First-principles data

r2SCAN+rVV10 gives CHF₃ adsorbed on OH/H₂O-terminated GaN(0001), 3 OH and 1 H₂O per 4 top Ga atoms (adsorbed as the whole molecule, 0.95 per square nanometre) (remark: the slab has an unscreened polarization field; the surface is metastable, as it has a lower form) a shortest adsorbate-surface H(ads)···O(surf) contact (non-bonded) of 2.13 Å, a maximum change in C–F bond length upon adsorption of 0.018 Å and a maximum change in C–H bond length upon adsorption of -0.001 Å.